Computed values

GGA-PBEsol gives Ni2AuIn3 (space group No. 66) a first-shell Au bond distance (max.) of 2.742 Å.